[PBEsol] CaLa2RhO6 in R-3: C13 = 74.65 GPa, C33 = 175.7 GPa, C44 = 36.26 GPa, largest on-site spin moment = 0.539 μB, polycrystalline Poisson's ratio ν (Hill average) = 0.339, polycrystalline longitudinal sound velocity = 5.315 km/s
[rMS-RPBEl] Nb4Sn3 in #139 (remark: doubtful: it includes the strain energy of another functional's geometry): formation energy from the elements = -0.2 eV/atom